Computed values

We ran ωB97X-D3(BJ) on gaseous Ru(CO)4(PH3)⁻ (doublet, in loosely held pieces, anion of: tetracarbonyl(phosphine)ruthenium) and found that its Ru-C distance (min.) is 1.888 Å and its distance between Ru and P is 4.179 Å.

When the reaction Ru(EtCp)2* → Ru(EtCp)* + (EtCp)* on Ru(0001) precovered with 3.8 CO per nm² (1.59 nm² cell) is calculated with r2SCAN+rVV10//rev-vdW-DF2 (remark: the same calculation in rev-vdW-DF2 missed its lab check on clean surfaces' barriers; any barrier to entering the layer is left out; the saddle is mainly another motion than the bond's breaking), the E$_{TS}$ relative to the gas-phase reactant is -0.89 eV.

When a surface Ti atom (bonded to 3 N, and to 2 F of the adsorbate; 1.0 Å above the adsorbate-free surface's top heavy atom) beside reacted XeF2 (split into Xe (with no bond to the surface) and 2 × F (on Ti)) on TiN(111), with a full layer of NH in the places of the next N (coverage 1.08 per nm²) is calculated with r2SCAN on r2SCAN+rVV10 geometries (remark: an idealized termination; other products may be lower), the ground-state Bader charge of Ti is 2.24 e and the QTAIM charge of Ti in the presence of the core hole, including the hole's charge is 1.92 e.

When an N atom (in C6H18N3Si; bonded to 2 C and Si) of reacted SiH(NMe2)3 (split into C6H18N3Si (on N and Si) and H (on N)) on clean β-Si$_{3}$N$_{4}$(0001) surface (coverage = 0.67/nm2) is calculated with r2SCAN ΔSCF on r2SCAN+rVV10 geometries (remark: its lab check passed, but had no case like this; the surface is metastable, as it has a lower form; other products may be lower), the N 1s BE (vs. E$_{vac}$ of the adsorbate-free surface, one-point calibration to experiment) is 403.84 eV, the N 1s BE shift from the substrate signal is 1.21 eV, the initial-state N 1s chemical shift referenced to the substrate signal is 0.77 eV and the N 1s core-level shift from the substrate line (final-state part only) is 0.44 eV.

We ran DD-PBE0 on HSE06 geometries on Cd on Ga's site next to In on Ga's site in wurtzite GaN [P63mc] (charge 0, spin 1/2, about Cs symmetry, nucleus: Cd with 4 N at 2.14 to 2.25 Å, part of the defect, 2.25 Å from the atom with the most spin) (remark: the isotropic part lacks core polarization) and found that its A$_{iso}$(¹¹¹Cd) is 380 MHz and its axial hyperfine parameter b of ¹¹¹Cd (defined by A∥ = a + 2b) is -44.2 MHz.

We ran hybrid DFT (HSE06) on a Si dangling bond (backed by two O and one Si) with added S near the interface of SiO2 on Si(110) (1.4 Å into the amorphous SiO2 from interface 1) (remark: one site in one model; a metastable level; a lower structure may be missing; the passivant also bonds to other atoms; this method missed its lab check) and found that its +1/0 CTL with respect to the VBM of Si is 0.39 eV.

When near-interface V_O in a Hf$_{0.5}$Zr$_{0.5}$O$_{2}$/SiO$_{2}$/Si(001) heterostructure (0.6 Å into the amorphous SiO2 from interface 2, the first interface of SiO2 with Hf0.5Zr0.5O2, at a site bonded to 2 Si, Fermi level at the VBM of Si, against O2 molecules) is calculated with DFT (r2SCAN) (remark: one site in one model; not checked against measurements), the defect formation energy E$_{f}$ for q = 0 is 5.40 eV.

When Ti on Mg's site next to interstitial H in MgO [Fm-3m] (charge 0, spin 1/2, about Cs symmetry, nucleus: Ti with 1 H at 1.62 Å and 6 O at 2.15 to 2.18 Å, part of the defect and with the most spin) is calculated with DD-PBE0 on HSE06 geometries, the Voronoi atomic spin population ρ is 0.902 electrons.

When Ag on Zn's site next to a vacancy of Zn in wurtzite ZnO [P63mc] (charge 0, spin 1/2, about Cs symmetry, nucleus: Zn with 4 O at 1.94 to 2.01 Å, 2.01 Å from the atom with the most spin) is calculated with r2SCAN on HSE06 geometries, the ⁶⁷Zn electric quadrupole coupling e²qQ/h is 15.5 MHz and the Voronoi atomic spin population ρ is 0.009 electrons.

We ran r2SCAN+rVV10 on rescaled rev-vdW-DF2 geometries on subsurface H_i in Cu(100) (hydrogen overlayer of 10.2 atoms/nm² (6 per cell), most loosely bound atom at its most stable interstitial site 2.15–4.3 Å deep, others left adsorbed) (remark: the same calculation in rev-vdW-DF2 missed its lab check on pure metals; metastable, as a structure with another adatom moved lies lower; reference state: metastable, as a structure with another adatom moved lies lower) and found that its E$_{rel}$ with respect to H_ads is 0.64 eV.

When an O atom (bonded to 2 Si at 1.64 to 1.65 Å with an angle of 141°; 2.0 Å from the defect's centre; at the Si/SiO2 interface at the channel's lower face) at a Si dangling bond (backed by two Si and one O) with added F (charge 0; 0.2 Å into the amorphous SiO2 from the Si/SiO2 interface at the channel's lower face) in a stack of La-doped HfO$_{2}$/SiO$_{2}$ bilayer on the Si(001) substrate is calculated with HSE06 ΔSCF (remark: atoms' shifts narrowly missed their lab check; one small model of the interface), the O 1s core-level shift (CLS) referenced to the mean binding energy within the a-SiO$_{2}$ on the channel's upper side in the absence of the defect is -1.08 eV.

When cyclo-C(CO)CHCHCHCH adsorbed on Pt(111) is calculated with detailed balance with unit sticking on r2SCAN+rVV10//rev-vdW-DF2 (remark: the same calculation in rev-vdW-DF2 missed its lab check on binding energies), the log10 k$_{des}$ (s⁻¹) at 200 °C is -20.4, the log10 k$_{des}$ (s⁻¹) at 300 °C is -13.4 and the log10 k$_{des}$ (s⁻¹) at 400 °C is -8.6.